Computed values

With r2SCAN meta-GGA, we obtain for BeGa2GeN4 in P-42m an E_f of -0.7 eV per atom.

With r2SCAN+rVV10, we obtain for BaPdO3 in P63/mmc an E_f of -1.6 eV per atom.

With r2SCAN+rVV10, we obtain for HfZrO4 in P-4m2 an E_f of -3.8 eV per atom.

Calculations on ZrSn2O6 in Pmn2_1, #31 with r2SCAN meta-GGA yield an E_f of -2.5 eV per atom.

With r2SCAN+rVV10, we obtain for RuIr3In4 in Im-3m, #229 an E_f of -0.2 eV per atom.

Calculations on delafossite AgAlO2 in R-3m, #166 with r2SCAN meta-GGA yield an E_f of -2.2 eV per atom.

With r2SCAN meta-GGA, we obtain for Mg4InAsSe4 in R3m, #160 an E_f of -1.2 eV per atom.

With optB86b-vdW, we obtain for Tl2Pb2Te3 in R-3m, #166 an E_f of -0.3 eV per atom.

With HSE06 hybrid DFT, we obtain for K2ZnSiS4 in C2/c an E_f of -1.2 eV per atom.

Calculations on TiSb in P6_3/mmc, #194 with r2SCAN meta-GGA yield an E_f of -0.5 eV per atom.

Calculations on LiBeN in P2_1/c, #14 with vdW-DF3-opt2 yield an E_f of -1.0 eV per atom.

With r2SCAN meta-GGA, we obtain for Pd8Ge in Cmmm, #65 an E_f of -0.2 eV per atom.